DFT results

formula & space group & case & method & distance between the slab's top and bottom atomic planes, not counting H [Å] & minimum interatomic distance excluding H atoms [Å] \\
\hline
R8 Si & R$\bar{3}$ & (10$\bar{1}$1) surface plane, 15.1 Å film, hydrogen-capped & GGA-PBE & 14.09 & 2.326 \\
Si$_{3}$Sn & C2/m & (100) surface plane, 13.2 Å film, hydrogen-capped & r²SCAN & 10.97 & 2.350 \\
alpha-Sn & Fd-3m & (001) surface, 9.8 Å film, hydrogen-capped & GGA-PBEsol & 8.041 & 2.806 \\
zinc-blende GeSi & F$\bar{4}$3m & (110) surface plane, 9.8 Å film, hydrogen-capped & GGA-PBEsol & 7.802 & 2.390 \\
β-CSi & - & (110) surface plane, 12.4 Å film, hydrogen-capped & GGA-PBE & 10.84 & 1.879 \\
SnGe & Imm2 & (010) surface, 6.6 Å film, hydrogen-capped & GGA-PBE & 4.399 & 2.471 \\
Si2GeSn & P3m1 & (11-20) surface, 4.0 Å film, hydrogen-capped & GGA-PBEsol & 2.172 & 2.340 \\
hexagonal-diamond Ge & P63/mmc & (11-20) surface, 8.0 Å film, hydrogen-capped & GGA-PBEsol & 5.922 & 2.437 \\
Ge$_{2}$SiSn & R3m & (11$\bar{2}$0) surface plane, 8.2 Å film, hydrogen-capped & GGA-PBEsol & 6.413 & 2.397 \\
SiSn & Imm2 & (010) surface, 4.2 Å film, hydrogen-capped & LDA & 2.487 & 2.409 \\
Ge$_{3}$Si & C2/m & (110) surface plane, 3.8 Å film, hydrogen-capped & GGA-PBEsol & 3.985 & 2.342 \\
GeSi$_{3}$ & Cc & (010) surface plane, 6.7 Å film, hydrogen-capped & GGA-PBE & 4.616 & 2.317 \\
SnGe2 & P3m1 & (11-20) surface, 4.3 Å film, hydrogen-capped & GGA-PBE & 2.236 & 2.464 \\
C & Fd$\bar{3}$m & (111) surface plane, 18.5 Å film, hydrogen-capped & GGA-PBEsol & 16.90 & 1.531 \\
Ge$_{3}$Sn & R3m & (11$\bar{2}$0) surface plane, 6.3 Å film, hydrogen-capped & GGA-PBEsol & 4.272 & 2.446 \\